Calculated properties

r²SCAN predicts that rubidium ferrite (P6₃/mmc, hexagonal) has a total magnetic moment per atom of 0.00 μB per atom. r²SCAN predicts that NaB3C (Pnma) has a V/N of 8.6 Å3/atom. r²SCAN+rVV10 predicts that Fe1 S3 Th1 (Cmcm, orthorhombic) has a mass density of 6.48 g cm⁻³, a decomposition energy (negative if stable) of 15 meV per atom and a cohesive energy (E_coh) of 5.70 eV per atom. r²SCAN+D4 predicts that Al1 Cd1 Cl4 (R3̄, rhombohedral) has a heat of formation of -1.57 eV per atom. r²SCAN predicts that orthorhombic barium vanadium sulfide (Cmc2₁, orthorhombic) has a mass density of 4.05 g cm⁻³, a decomposition energy (negative if stable) of 15 meV per atom and a cohesive energy (E_coh) of 4.77 eV per atom. In the lab, BaVS3 (hexagonal, P63/mmc) shows a density of 4.28 g/cm³ (X-ray diffraction). r²SCAN+D4 gives C1 Cl2 N2 S2 (P2₁/m, monoclinic) a V/N of 19.6 Å3/atom. r²SCAN+rVV10 gives FeCH₃PO₃·H₂O (Pc, monoclinic) a heat of formation of -1.16 eV per atom. r²SCAN gives B4 Mn1 Th1 (Cmmm, orthorhombic) a total magnetic moment per atom of 0.00 μB per atom.